Computed values

ZnSnAsP (Cc, #9) by rev-vdW-DF2 → highest Gamma-point phonon wavenumber of the calculated cell 323.4 cm^-1, energy of mixing ΔE_mix (reference states: ZnSnAs2 and ZnSnP2, both in space group I-42d) 2.020 meV/atom
Cs2PdPt2Se4 (Fmmm, #69) by GGA-PBEsol → highest Gamma-point phonon wavenumber of the calculated cell 245.9 cm^-1, energy of mixing ΔE_mix (reference states: Cs2Pd3Se4 and Cs2Pt3Se4, both in space group Fmmm) -3.803 meV/atom
Cs2SnCl2I4 (I4/mmm, #139) by r²SCAN → highest Gamma-point phonon wavenumber of the calculated cell 272.5 cm^-1
Ba2CaHfZr2O9 (Amm2, #38) by SevenNet-l3i5 (machine-learned potential) → highest Gamma-point phonon wavenumber of the calculated cell 768.9 cm^-1
La2Mg7Cd (C222, #21) by PET-MAD-S 1.6 (machine-learned potential) (remark: doubtful: it relaxed to a cell whose proportions differ from the given one's by over 8%) → highest Gamma-point phonon wavenumber of the calculated cell 320.5 cm^-1, energy of mixing ΔE_mix (reference states: LaCd4 and LaMg4, both in space group I4/mmm) -9.042 meV/atom
NaLi3H8O4Cl4 (C2/m) by r²SCAN → highest Gamma-point phonon wavenumber of the calculated cell 3535 cm^-1, energy of mixing ΔE_mix (reference states: LiH2OCl and NaH2OCl, both in space group Cmcm) 2.242 meV/atom
KNaTe (F-43m, #216) by SevenNet-0+D3(BJ) (machine-learned potential) → highest Gamma-point phonon wavenumber of the calculated cell 154.2 cm^-1
CsBiF4 (R-3m, #166) by SevenNet-0 (machine-learned potential) → highest Gamma-point phonon wavenumber of the calculated cell 410.0 cm^-1